Calculated properties

With HSE (33% exact exchange) with PBEsol spin-orbit shift, we obtain for GaSb, doped with 10^19.38 cm⁻³ Zn, grown at 600 °C with anion share 0.6 and 10^−1 bar of hydrogen, annealed at 400 °C an acceptor ionization energy of 0.0106 eV. Calculations on sodium-doped Cu2O with a dopant concentration of 10^18 cm⁻³, annealed at 600 °C after growth at 910 °C, an anion share of 1 and a hydrogen partial pressure of 10^0 bar with HSE06 with PBEsol spin-orbit and vibrational shifts (remark: hydrogen from H2 or its compound with the anion, whichever gives it the lower chemical potential) yield an acceptor ionization energy of 0.145 eV. Calculations on the 4H polytype of SiC containing 10^20.7 Al dopant atoms/cm³ after 2200 °C growth in a 10^−4 bar hydrogen ambient with anion share 1 followed by annealing at 1250 °C with HSE06 with charged-cell correction (remark: hydrogen from H2 or its compound with the anion, whichever gives it the lower chemical potential) yield an acceptor ionization energy of 0.213 eV. Calculations on indium-doped GeO2 with a dopant concentration of 10^15 cm⁻³, annealed at 950 °C after growth at 950 °C, an anion share of 1 and a hydrogen partial pressure of 10^0 bar with our DFT code (r²SCAN) (remark: hydrogen from H2 or its compound with the anion, whichever gives it the lower chemical potential) yield an acceptor ionization energy of 0.112 eV. Calculations on GaN doped to 10^15 cm⁻³ with magnesium and grown at 1100 °C in 10^−2 bar of hydrogen with the anion chemical potential a fraction 1 of the way from the anion-poor to the anion-rich limit with VASP (PBEsol) (remark: hydrogen from H2 or its compound with the anion, whichever gives it the lower chemical potential) yield an acceptor ionization energy of 0.218 eV. Calculations on Ga-doped Ge (10^19.7 cm⁻³) grown at 900 °C with HSE (25% exact exchange in Si, 33% in Ge) yield an acceptor ionization energy of 0.00983 eV. With our DFT code (r²SCAN), we obtain for CuGaSe2 grown in a hydrogen ambient (10^−2 bar, 950 °C, anion share 1, Cu share 1) with Zn at a doping level of 10^16 cm⁻³ and given a post-growth anneal at 400 °C an acceptor ionization energy of 0.0408 eV.